1. HfZrFe4 in P-3m1, no. 164: PBEsol polycrystalline transverse sound velocity 2.810 km/s, θ_D from the mean sound velocity 390.9 K
2. BaSrPb2Se4 in P2/m: PBEsol polycrystalline transverse sound velocity 1.989 km/s, θ_D from the mean sound velocity 210.8 K
3. Ta3Pd in Cmmm, at 8 GPa: PBEsol polycrystalline transverse sound velocity 2.119 km/s, θ_D from the mean sound velocity 280.9 K
4. Ag2CuSnTe4 in Ama2, no. 40: PET-OMat-S (machine-learned potential) polycrystalline transverse sound velocity 1.313 km/s, θ_D from the mean sound velocity 139.6 K
5. calcium pyrophosphate (Ca2P2O7) in C2/m, no. 12: PBEsol polycrystalline transverse sound velocity 3.907 km/s, θ_D from the mean sound velocity 552.5 K
6. HfZrIr2Co2Tl2 in P-4m2, no. 115: PBEsol polycrystalline transverse sound velocity 1.955 km/s, θ_D from the mean sound velocity 258.1 K
7. Mn2IrRu2PtAl2 in P-4m2: PBEsol polycrystalline transverse sound velocity 3.086 km/s, θ_D from the mean sound velocity 432.7 K
8. Ir2Pd2CoNi3Si4 in Amm2, no. 38: SevenNet-0 (machine-learned potential) polycrystalline transverse sound velocity 1.785 km/s, θ_D from the mean sound velocity 259.7 K